Calculated properties

Y in place of Hf at the 180° domain wall on (100) in polar orthorhombic (Pca21) Hf0.5Zr0.5O2, with the tetragonal pattern reversed and the polar layers in register, cations ordered in planes that alternate along c, charge -1, defect at (0, 0, 0) of the non-polar parent's cell, one defect per 51 Å² of wall, wall moving with oxygen crossing the cation plane / HSE06 on r²SCAN+rVV10 geometries (remark: not checked against measurements) / ΔE‡ for motion of the undefected domain wall, same area of wall 0.106 eV
N_O at the 180° domain wall on (100) in polar orthorhombic Hf$_{0.5}$Zr$_{0.5}$O$_{2}$ (space group Pca2_1), with the tetragonal pattern reversed and the polar layers in register, cations ordered in planes that alternate along c, charge -1, defect at (0.25, 0.75, 0.25) of the non-polar parent's cell, 3-fold O site, one defect per 51 Å² of wall, wall moving with oxygen crossing the cation plane / r²SCAN+rVV10 (remark: not checked against measurements) / ΔE‡ for motion of the undefected domain wall, same area of wall 0.112 eV
Sr_Hf–V_O complex at the 180° (010) domain wall in orthorhombic Pca2_1 HfO$_{2}$, same tetragonal distortion in both domains, no polar-layer offset, q = 0, complex at nonpolar parent coordinates (0, 0, 0) and (0.25, -0.25, 0.25), 3-coordinate O site, 53 Å² of DW per complex, DW motion without O leaving its cation tetrahedron / LDA on r²SCAN+rVV10 geometries (remark: not checked against measurements) / ΔE‡ for motion of the undefected domain wall, same area of wall 0.191 eV
Gd_Zr at the 180° domain wall on (010) in polar orthorhombic ZrO$_{2}$ (space group Pca2_1), same tetragonal distortion in both domains, no polar-layer offset, q = -1, defect at nonpolar parent coordinates (0, 0, 0), 54 Å² of DW per defect, DW motion without O leaving its cation tetrahedron / r²SCAN+rVV10 (remark: not checked against measurements) / ΔE‡ for motion of the undefected domain wall, same area of wall 0.096 eV
La_Hf–V_O complex at the 180° (010) domain wall in orthorhombic Pca2_1 HfO$_{2}$, same tetragonal distortion in both domains, no polar-layer offset, q = +1, complex at nonpolar parent coordinates (0, 0, 0) and (-0.25, -0.25, 0.25), 3-coordinate O site, 53 Å² of DW per complex, DW motion without O leaving its cation tetrahedron / HSE06 on r²SCAN+rVV10 geometries (remark: not checked against measurements) / ΔE‡ for motion of the undefected domain wall, same area of wall 0.254 eV
Ca_Hf at the 180° domain wall on (010) in polar orthorhombic Hf$_{0.5}$Zr$_{0.5}$O$_{2}$ (space group Pca2_1), Pbca-like wall with tetragonal mode reversed and polar layers in registry, layered cation order along c, q = -2, defect at (0, 0, 0) in the nonpolar parent cell, one defect per 53 Å² of wall, wall motion with O passing through the cation plane / r²SCAN on r²SCAN+rVV10 geometries (remark: not checked against measurements) / ΔE‡ for motion of the undefected domain wall, same area of wall 0.774 eV
Sr_Hf at the 180° domain wall on (010) in polar orthorhombic Hf$_{0.5}$Zr$_{0.5}$O$_{2}$ (space group Pca2_1), wall propagation with O ions staying in their original cation tetrahedra, tetragonal pattern conserved, in-register polar layers, layer-by-layer cation alternation along the c axis, defect in charge state -2 at (0, 0, 0) of the nonpolar parent phase's cell, 1 defect per 53 Å² of domain wall / PBEsol on r²SCAN+rVV10 geometries (remark: not checked against measurements) / ΔE‡ for motion of the undefected domain wall, same area of wall 0.127 eV
Si_Al at the 180° domain wall parallel to (21$\bar{3}$0) in hexagonal wurtzite AlN, IDB* structure, kink-kink separation 2.5 cells, kink-mediated wall motion using the existing kinks, defect charge state q = +1, areal density 1/(123 Å²) on the wall / r²SCAN+rVV10 (remark: not checked against measurements) / ΔE‡ for motion of the undefected domain wall, same area of wall 1.518 eV
Sc_Hf at the 180° domain wall on (010) in polar orthorhombic HfO$_{2}$ (space group Pca2_1), defect at (0, 0, 0) of the nonpolar prototype cell, charge state -1, one per 53 Å² of a Pbca-type wall that reverses the tetragonal pattern, keeps polar-layer registry and moves with O crossing the cation plane / HSE06 on r²SCAN+rVV10 geometries (remark: not checked against measurements) / ΔE‡ for motion of the undefected domain wall, same area of wall 0.930 eV
O vacancy at the 180° domain wall on (100) in polar orthorhombic (Pca2₁) Hf$_{0.5}$Zr$_{0.5}$O$_{2}$, with the tetragonal pattern reversed and the polar layers in register, cations ordered in planes that alternate along c, charge +2, defect at (0.25, 0.25, 0.25) of the non-polar parent's cell, 4-fold O site, one defect per 51 Å² of wall, wall moving with oxygen crossing the cation plane / r²SCAN+rVV10 (remark: not checked against measurements) / ΔE‡ for motion of the undefected domain wall, same area of wall 0.112 eV
O vacancy at the 180° domain wall on (010) in polar orthorhombic (Pca2₁) ZrO$_{2}$, tetragonal mode in antiphase across the wall, in-register polar layers (Pbca-like), +2 charge state, defect position (0.25, 0.75, 0.25) in nonpolar parent cell units, O site of coordination number 3, one defect every 54 Å² of wall, wall motion via oxygen crossing the cation layer / r²SCAN on r²SCAN+rVV10 geometries (remark: not checked against measurements) / ΔE‡ for motion of the undefected domain wall, same area of wall 0.688 eV
La_Hf–V_O complex at the 180° (010) domain wall in orthorhombic Pca2_1 Hf$_{0.5}$Zr$_{0.5}$O$_{2}$, tetragonal pattern: kept, polar layers: in register, cation order: alternating planes along c, defect charge: +1, positions in nonpolar parent cell: (0, 0, 0) and (0.25, -0.25, 0.25), O site coordination: 3, wall area per defect: 53 Å², wall motion path: O stays in its cation tetrahedron / LDA on r²SCAN+rVV10 geometries (remark: not checked against measurements) / ΔE‡ for motion of the undefected domain wall, same area of wall 0.080 eV